DFT results

At the r2SCAN meta-GGA level, H_int in a W/o-Hf₀.₅Zr₀.₅O₂/W capacitor with (001)-oriented electrodes (located in the electrode at a distance of 3.0 Å from interface #1, areal concentration 7.5×10¹³ cm⁻²) (remark: one site in one model) shows a H–W bond length, the shortest bond of the H atom of 1.85 angstrom and a qB(H), the net Bader charge of -0.59 e.